wurtzite ZnO in P63mc, Co on Zn's site, charge +1, spin 2, about Cs symmetry, nucleus: Zn with 4 O at 1.96 to 2.03 Å, 3.23 Å from the atom with the most spin, mean of 2 alike; hybrid DFT (HSE06) (remark: the isotropic part lacks core polarization); zinc-67 hyperfine interaction along the principal axis of weakest coupling: 0.02 MHz; intermediate-magnitude principal value of the ⁶⁷Zn hyperfine tensor: -0.48 MHz; principal component of A(⁶⁷Zn) with the largest absolute value: -0.69 MHz